First-principles data

[ωB97M-V/SMD//B3LYP-D4 with 12 explicit outer waters] [Zr(H2PO4)2(H2O)6]²⁺(aq), square antiprismatic, singlet, ligand bound by 2 phosphoryl O, protonated at phosphoryl O ×4; ligand, in any protonation state: phosphate: net IAO charge on the outer-sphere waters = 0.82 e
[r2SCAN on HSE06 geometries] gallium(III) nitride, calcium substitutional on gallium (Ca_Ga), charge 0, spin 1/2, about Cs symmetry, nucleus: Ga with 4 N at 1.93 to 1.95 Å, 4.67 Å from the atom with the most spin, mean of 2 alike (remark: the isotropic part lacks core polarization; in a test radical the isotropic part was over 25% off the all-electron value): gallium-69 contact hyperfine constant = -13.2 MHz, Ga-69 dipolar hyperfine constant A_dip (A∥ = A_iso + 2A_dip) = 3.05 MHz
[r2SCAN on HSE06 geometries] germanium, substitutional cobalt atom (Co_Ge), at the measured lattice, charge 0, spin 1/2, about C3v symmetry, nucleus: Ge with 4 Ge at 2.44 to 2.45 Å, 4.01 Å from the atom with the most spin, mean of 3 alike (remark: may be spin-contaminated): net unpaired spin inside the atomic Voronoi polyhedron = 0.013 electrons
[r2SCAN] a-InZnO (In:Zn = 1:2), O atom (neighbours Zn at 2.03 Å (which has 4 O), In at 2.09 Å (4 O), In at 2.11 Å (5 O); 2.53 Å from the defect) at an O vacancy holding one H (charge +1; as H on metal; the missing O was bonded to 2 In and 1 Zn; nearest metals Zn at 1.8 Å, In at 2.0 Å, In at 2.3 Å, In at 3.2 Å and Zn at 3.5 Å) (remark: not checked against measurements; a learned potential made the glass; without the cell's charged background, about 0.2 eV higher per unit of positive charge; with the core hole its sign may differ): initial-state chemical shift of the O 1s binding energy from its mean in the defect-free film = 0.43 eV, initial-state oxygen 1s core-electron binding energy minus that of the same atom without the defect = 0.58 eV
[HSE06 on r2SCAN geometries] MoS2, recoiling Mo atom, 2H polytype, bonded to 6 S, 150-atom cell at 0 K, at r2SCAN+rVV10's lattice, kicked about 3° off [0001], 48° from pointing at a bonded neighbour, on a line that passes 0.2 Å from the S atom 4.7 Å ahead, one trajectory after a recoil of 15.7 eV (remark: not checked against measurements; run without spin, though a magnetic state lies lower): stored defect energy after relaxation = 8.10 eV
[PBEsol] clean Si(001)-2×1, with its top two layers of Ge, band of the scissor of AsH2 bonded to Ge (one mode per cell) at the reacting site after the step AsH3(g) → AsH2* + H* (at the two atoms of one dimer (bare Ge and bare Ge)), A_cell = 2.4 nm² (remark: not checked against measurements; the product may have lower forms; rough, from few k-points): in-plane IR intensity per cell (x + y) = 39 km/mol
[ωB97M-V//ωB97X-D3(BJ)] gas-phase adduct of Hf(CH3O)3(OH) with H2O preceding protonolysis to Hf(CH3O)2(OH)2 and CH3OH, spin-zero state (remark: not checked against measurements): enthalpy relative to the separated reactants at 298 K = -50.1 kJ/mol
[r2SCAN+rVV10//rev-vdW-DF2] reaction AlH(hfac)* → AlH* + hfac* on Al/Cu-terminated θ-CuAl2(101), hfac: hexafluoroacetylacetonate (remark: this method puts whole depositions too far uphill; the surface itself rearranges): reaction energy at infinite separation of the adsorbed species = 0.83 eV
[r2SCAN on HSE06 geometries] monoclinic hafnium dioxide (P21/c, #14), lanthanum–sulfur complex (La_Hf–S_O), charge 0, spin 1/2, on the O site with 3 Hf at a mean 2.08 Å, about C1 symmetry, nucleus: O with 3 Hf at 2.10 to 2.15 Å, 2.55 Å from the atom with the most spin (remark: this charge is never the stable one): net unpaired spin inside the atomic Voronoi polyhedron = 0.046 electrons
[r2SCAN] amorphous In-Ga-Zn oxide (In:Ga:Zn = 10:1:1), O atom (neighbours Ga at 1.90 Å (which has 4 O), Zn at 2.03 Å (5 O), In at 2.20 Å (3 O), In at 2.29 Å (5 O); 4.51 Å from the defect) at an O vacancy holding one H (charge 0; as H on metal; the missing O was bonded to 3 In and 1 Ga; nearest metals Ga at 1.8 Å, In at 2.3 Å, In at 2.5 Å, In at 2.8 Å and In at 3.5 Å) (remark: a learned potential made the glass; it may ionize in a larger cell; this form is never the stable one in HSE06): l = 0 component of the spin population in the atom's PAW augmentation sphere = 0.005 electrons, p-orbital spin population in the atom's PAW sphere = 0.052 electrons
[harmonic transition-state theory on r2SCAN+rVV10//rev-vdW-DF2] reaction Rh(C2H4)2(Cp)* → Rh(C2H4)(Cp)* + C2H4* on Rh(111) precovered with 7.6 CO per nm², lateral cell area: 1.57 nm² (remark: the same calculation in rev-vdW-DF2 missed its lab check on clean surfaces' barriers; the slab's lower magnetic state isn't used; may be too fast, as any rise to the separated fragments isn't counted): log10 of the forward rate constant in s⁻¹ at 200 °C = -11.3, log10 of the forward rate constant in s⁻¹ at 300 °C = -7.1, log10 of the forward rate constant in s⁻¹ at 400 °C = -4.1
[PBEsol] a single W adatom on Cu(111) with Pt in a quarter of its top layer (remark: the same calculation in r2SCAN+rVV10 missed its lab check on metal adatoms; the adatom is metastable, as it's lower once it enters or rearranges the surface; the added element's arrangement is assumed): ΔE_ads from the free atom (negative = exothermic) = -4.042 eV
[RPBE on r2SCAN geometries] RuSi (Pm-3m), Re on Ru's site (remark: not checked against measurements): solution energy of Re relative to bulk Re and bulk Ru = 0.70 eV
[TASK] N_O + H near the interface of amorphous HfO2 on amorphous In2O3, at a depth of 5.5 Å in amorphous In2O3 from interface 1 (remark: one site in one model; one charge is only metastable; the passivant doesn't stay bonded at the defect; a nearby site is lower; a lower state of another sort isn't counted; includes a wider rearrangement of the stack; an unsure charge correction; the same calculation in HSE06 missed its lab check): Fermi level above the amorphous In2O3 VBM at which charge states +6 and +5 have equal formation energy = 3.36 eV
[transition-state theory on r2SCAN+rVV10 with RPBE's prefactor] single Al adatom at a close-packed step of fcc Co(100) (remark: this method missed its lab check on barriers): Γ_edge per path for hops along the step foot at 25 °C = 6.1e+06 s⁻¹, Γ_edge per path for hops along the step foot at 100 °C = 9.2e+07 s⁻¹, Γ_edge per path for hops along the step foot at 250 °C = 2.1e+09 s⁻¹, Γ_edge per path for hops along the step foot at 400 °C = 1.1e+10 s⁻¹
[rev-vdW-DF2] Sc_Si in MoSi2(112) (tetragonal phase, Si termination, depth 2.5 Å): Δz of Sc from the topmost clean-surface atoms (positive outward) = -2.42 Å, Sc displacement from the ideal lattice site = 0.14 Å, distance between Sc and the closest Si atom = 2.61 Å, distance between Sc and the closest Mo atom = 2.70 Å, Bader charge on Sc = 1.26 e, max. host atom displacement = 0.35 Å